PBEsol predicts that a neutral zinc monovacancy (VZn) in ZnY$_4$Se$_3$ [I4/mmm, no. 139] (32 atoms/cell) has a DOS within ~0.4 eV of E$_F$ of 0.503 states/eV per atom.
WC predicts that the (100) face of Mg$_3$S$_2$Se [Immm, no. 71] (9.3-Å-thick slab) (remark: doubtful: it includes the strain energy of another functional's geometry) has a surface energy σ of 1.0 J/m^2.
HSEsol predicts that the (11-20) surface of CaMgAu2 [R-3m] (11.6 Å film) has a DOS within ~0.2 eV of E$_F$ of 0.327 states/eV per atom.
r2SCAN predicts that FeCo4Pt5 [Pmmm] has an enthalpy of formation of -0.2 eV atom⁻¹.
HSE06+D3(BJ) predicts that phosphorus substituting for selenium (PSe) (site 1 of 7) in ReW$_3$Se$_7$Te [Pm, no. 6] (7.14% P doping) has a DOS within ~0.4 eV of E$_F$ of 0.125 states/eV per atom.
HSE06 gives the (100) surface of BaCuAlSi2 [I-4m2] (8.7 Å film) a work function Φ of 3.3 eV.
HSE06 predicts that the (100) face of SnPd$_4$ [Fdd2, no. 43] (7.2-Å-thick slab) (remark: doubtful: the cells may differ in a second way, such as a distortion that only some of them made, so their differences needn't come from the stated change) has a work function Φ of 4.8 eV.
HSE06 gives the (110) face of Ru$_5$ZrSc$_4$ [P4/mmm, no. 123] (6.8-Å-thick slab) a work function Φ of 4.3 eV.